DFT results

With r²SCAN+rVV10, we obtain for SiMe3(NMe2) adsorbed on Cu(100), with half a layer of Cl in fourfold hollows (c(2×2)) (coverage 0.99 per nm², intact) a net Bader charge on the adsorbate of 0.12 e and a work function change on adsorption of -0.53 eV. Calculations on CoCp2 adsorbed on Co/Si-terminated CoSi(100) precovered with 2.6 N(CH3)2 per nm² (1.56 nm² cell) with rev-vdW-DF2 yield a net Bader charge on the adsorbate of 0.10 e, a work function change on adsorption of -0.48 eV and a highest harmonic wavenumber of the adsorbate of 3152 cm-1. Calculations on CH2OH coadsorbed with acac on Ir(211) (acac preadsorbed at 1.6 nm⁻²) (1.82 nm² cell, acac: acetylacetonate) with rev-vdW-DF2 (remark: the layer has a lower arrangement that the search missed; the search may have missed a lower arrangement of the layer) yield a net Bader charge on the adsorbate of -0.08 e, a work function change on adsorption of -0.11 eV and a highest harmonic wavenumber of the adsorbate of 3383 cm-1. Calculations on CH3CH2I on Ru(0001) with 4.9 preadsorbed C2H5 per nm² (periodic surface cell of 1.02 square nanometres) with rev-vdW-DF2 (remark: the layer has a lower arrangement that the search missed; the search may have missed a lower arrangement of the layer) yield a net Bader charge on the adsorbate of 0.01 e, a work function change on adsorption of -0.34 eV and a highest harmonic wavenumber of the adsorbate of 3078 cm-1.